ωB97M-V//ωB97X-D3(BJ) predicts that dissociative electron attachment to gas-phase Al(allyl) yielding allyl⁻ and Al (remark: not checked against measurements) has a thermodynamic threshold energy at 0 K of 2.26 eV.
CCSD(T)//ωB97X-D3(BJ) gives the dissociative attachment process e + SiH2BrI → I + SiH2Br⁻ in the gas phase (remark: not checked against measurements) a thermodynamic threshold energy at 0 K of 1.07 eV.
r2SCAN meta-GGA predicts that a tungsten atom occupying an yttrium lattice site in bixbyite Y2O3 (on the 8a site with 6 O neighbours at a mean 2.28 Å) (remark: the spin is unsure) has a W local moment for q = +1 (PAW sphere) of 1.68 μ_B, a W local moment for q = 0 (PAW sphere) of 2.48 μ_B and a W local moment for q = -1 (PAW sphere) of 2.13 μ_B.
r2SCAN+rVV10//rev-vdW-DF2 predicts that Ir–F bond cleavage in adsorbed IrF on Ir(111), leaving Ir* and F* (remark: the same calculation in rev-vdW-DF2 missed its lab check; the top lies below the separated reactants or products) has an activation barrier relative to the adsorbed reactant of 1.42 eV.